crystal	symmetry	method	result
MnY4S7	Cm, No. 8	r2SCAN meta-GGA	principal component of the electric field gradient at the manganese site -1.80 ×10²¹ V/m²; Mn quadrupolar asymmetry parameter η_Q 0.26; Mn quadrupolar coupling constant C_Q (absolute value) 14.3 MHz; highest NQR transition frequency for Mn 4.25 MHz
SnMgSi4O10	P4/ncc, No. 130	r2SCAN meta-GGA	principal component of the electric field gradient at the silicon site -2.44 ×10²¹ V/m²; Si quadrupolar asymmetry parameter η_Q 0.03
C12H36I4O6S6Zn	R-3, No. 148	r2SCAN+rVV10	principal component of the electric field gradient at the zinc site 0.42 ×10²¹ V/m²; Zn quadrupolar asymmetry parameter η_Q 0.00; Zn quadrupolar coupling constant C_Q (absolute value) 1.23 MHz; highest NQR transition frequency for Zn 0.368 MHz; principal component of the electric field gradient at the oxygen site 16.9 ×10²¹ V/m²; O quadrupolar asymmetry parameter η_Q 0.19
Sc2InAl	P4/mmm	r2SCAN meta-GGA	principal component of the electric field gradient at the scandium site 0.59 ×10²¹ V/m²; Sc quadrupolar asymmetry parameter η_Q 0.00; Sc quadrupolar coupling constant C_Q (absolute value) 3.15 MHz; highest NQR transition frequency for Sc 0.675 MHz; principal component of the electric field gradient at the indium site -12.3 ×10²¹ V/m²; In quadrupolar asymmetry parameter η_Q 0.00